Computed values

We ran r²SCAN+rVV10 on α-PbO<sub>2</sub>-type TiO<sub>2</sub> with 2 Bi substituted for Ti and 1 O vacancy per 8 formula units (stress-free, lowest-energy arrangement identified) (remark: this method missed its lab check; the α-PbO2-type cell is probably only metastable; the α-PbO2-type cell is partly reconstructed; these methods wrongly put other TiO2 phases below rutile; the α-PbO2-type cell's phonons weren't tested) and found that its E<sub>rel</sub> (rutile reference) is -117.0 meV per formula unit. When an isolated pair of neutral B and Tc atoms (lowest electronic state found, relative to the separate atoms) is calculated with scalar-relativistic CCSD(T) (remark: not checked against measurements), the interatomic potential energy U(r) at r = 0.4 Å is 869.9 eV, the interatomic potential energy U(r) at r = 0.45 Å is 627.1 eV, the interatomic potential energy U(r) at r = 0.5 Å is 463.5 eV, the interatomic potential energy U(r) at r = 0.6 Å is 267.1 eV, the interatomic potential energy U(r) at r = 0.7 Å is 157.7 eV and the interatomic potential energy U(r) at r = 0.8 Å is 92.78 eV. When As substituting for Al in aluminium nitride (AlN) (most stable geometry for each charge state) is calculated with DD-r²SCAN (remark: not checked against measurements), the min eig(P<sub>ij</sub>), elastic dipole tensor, q = -2, E<sub>F</sub> − E<sub>VBM</sub> = 0 (positive for expansion) is 12.6 eV, the middle principal elastic dipole moment at charge -2, Fermi level at VBM (sign convention: positive expands the crystal) is 20.2 eV and the elastic dipole tensor, max. principal value (q = -2, E<sub>F</sub> at VBM, > 0 for expansion) is 27.3 eV. When sapphire (aluminum(III) oxide) is calculated with PBEsol (partly with r²SCAN force constants) + Boltzmann transport (3- and 4-phonon and isotope scattering) (remark: not checked against measurements), the κ<sub>L</sub> (⊥ c, 300 K) is 36.2 W/(m K) and the lattice contribution to the thermal conductivity in the c direction at 300 K is 37.0 W/(m K). As measured, Al2O3 (R-3c) has a thermal conductivity of 0.42 W/(cm K) (sapphire, single crystal, along c). When wurtzite Zn<sub>0.67</sub>Mg<sub>0.33</sub>O:Li (4.17% of cation sites) with compensating O vacancies (2.08% of O sites) (σ = 0, single SQS configuration, Zn<sub>30</sub>Mg<sub>16</sub>Li<sub>2</sub>O<sub>47</sub>) is calculated with r²SCAN+rVV10 (remark: not checked against measurements), the a is 3.246 Å and the unit-cell parameter c is 5.147 Å. When Fd-3m Ge_(1−x)Sn_x with x = 0.781% (3.4×10²⁰ substitutional Sn atoms per cm³) (non-SOC calculation, ordered array of neutral impurities, host at its undoped r2SCAN lattice constants, conduction band edge defined at L) is calculated with r²SCAN (remark: not checked against measurements), the electron–dopant scattering potential (rms matrix element × cell volume) for states 0.96 Å⁻¹ apart and 0.02 eV from the band edge is 52 eV Å³. When SiCl<sub>4</sub> + AlH<sub>3</sub> → SiHCl<sub>3</sub> + AlH<sub>2</sub>Cl (gas-phase ligand exchange) is calculated with PW6B95-D3(BJ)//ωB97X-D3(BJ) (remark: not checked against measurements), the 298 K enthalpy of the transition structure for elementary step 2 of 2 on the singlet PES relative to infinitely separated reactants is -2.6 kJ/mol. We ran a collision-limit estimate on ωB97M(2)//PBE0-D3(BJ) on the gas-phase reaction SiH3(OH) → SiH3 + OH (remark: not checked against measurements) and found that its upper bound on log10(k∞/s⁻¹) at 200 °C is -39.4, its upper bound on log10(k∞/s⁻¹) at 300 °C is -29.4 and its upper bound on log10(k∞/s⁻¹) at 400 °C is -22.5. We ran rev-vdW-DF2//r²SCAN+rVV10 on the reaction [C4H9S]* + Hf(NO3)4 → NO3* + [C4H9S]Hf(NO3)3 at a full inhibitor layer of butanethiol (bound by BuSH → C4H9S* + ½ H2; 5.7 per nm²) on clean ruthenium (0001) surface (1.57 nm² supercell) (remark: not checked against measurements; from a constrained structure, not a true saddle; the adsorbed precursor is ionized, so this holds only at about one per cell) and found that its reaction barrier from the adsorbed state is 4.54 eV. We ran r²SCAN+rVV10 on a fully strained (unrelaxed in-plane) epitaxial Os layer on Rh(100) (3 atomic layers thick) and found that its work function is 5.39 eV, its minimum first-layer–substrate Rh distance is 2.66 Å, its Bader charge q per atom, first atomic layer is 0.05 e, its abs(μ<sub>spin</sub>) per atom (Hirshfeld, top layer) is 0.00 μ_B and its E<sub>d</sub> − E<sub>F</sub> of the surface layer is -1.63 eV. We ran ωB97M-V/SMD//B3LYP-D4 on H<sub>2</sub>PO<sub>4</sub>⁻-assisted hydrolysis of the Si–N bond in Si(OH)<sub>3</sub>-NHSiH<sub>3</sub> (a silicon nitride cluster model) in aqueous solution (1 M etchant, 3 more waters treated explicitly, associative channel) (remark: this method missed its lab check; in ωB97M-V/SMD it lies below a neighboring minimum, so is no barrier from that side) and found that its Gibbs free energy change from the isolated reactants to the second transition state (hydrogen transfer) at 25 °C is 31.7 kJ/mol. When an O dangling bond (backed by one Si) with added H near the interface of SiO2 on Si(001) (model 2) (d<sub>int</sub> = 3.8 Å (in a-SiO<sub>2</sub>, from interface #2)) is calculated with HISS (remark: one site in one model; a lower structure may be missing; the same calculation in HSE06 missed its lab check), the binding energy with respect to atomic H (positive = exothermic binding), q = 0 → 0 is 5.46 eV.